hexagonal GST124 (space group R-3m, no. 166) (temperature: 600, bands: hse06, doping: 20) was studied in Boltzmann transport at a constant relaxation time (r2SCAN's bands fitted to HSE06's, with spin-orbit coupling), where its S (p-type, 10²⁰ cm⁻³, 600 K, constant τ) equals 173 μV K⁻¹, its hole m*_cond at p = 10²⁰ cm⁻³ and 600 K equals 0.25 m_e, its Fermi surface complexity factor at 600 K for a hole concentration of 10²⁰ cm⁻³ equals 5.7, its (S²σ)_max for hole doping (CRTA, τ = 10 fs, T = 600 K) equals 38.5 μW/(cm K²), its (S²σ)_max for hole doping along the highest-PF axis (CRTA, τ = 10 fs, T = 600 K) equals 40.1 μW/(cm K²) and its ratio of the maximum p-type power factor along the best axis to the worst-axis power factor at the same carrier concentration and 600 K equals 1.1.
Within Boltzmann transport at a constant relaxation time (r2SCAN's bands fitted to HSE06's, with spin-orbit coupling), HgGeS (space group P2_1/m, no. 11) (temperature: 600, bands: hse06, doping: 20) is found to have a S (p-type, 10²⁰ cm⁻³, 600 K, constant τ) of 148 μV K⁻¹, a hole m*_cond at p = 10²⁰ cm⁻³ and 600 K of 0.14 m_e, a Fermi surface complexity factor at 600 K for a hole concentration of 10²⁰ cm⁻³ of 12.6, a (S²σ)_max for hole doping (CRTA, τ = 10 fs, T = 600 K) of 49.7 μW/(cm K²), a (S²σ)_max for hole doping along the highest-PF axis (CRTA, τ = 10 fs, T = 600 K) of 128.6 μW/(cm K²) and a ratio of the maximum p-type power factor along the best axis to the worst-axis power factor at the same carrier concentration and 600 K of 26.1.